According to DFT (PBE), Ga3In2P5 [R3m] has a density of 4.274 g/cm³, a nearest-neighbor distance averaged over all atoms of 2.419 Å, an a of 4.020 Å, a cell parameter along the c axis of 49.44 Å and an average In-site bond length (4 nearest neighbors) of 2.530 Å.
At the PET-OMAD-S (machine-learned potential) level, ordered Ge0.9Si0.1 [I-4m2, #119] shows an enthalpy of formation of 0.0 eV atom⁻¹.